Computed values

Crystal & Method & Remark & Thermochemical threshold energy at 0 K [eV] \\
\hline
gas-phase dissociative electron attachment e⁻ + SiEtF3 → SiEtF2⁻ + F & ωB97M-V//ωB97X-D3(BJ) & not checked against measurements & 5.33 \\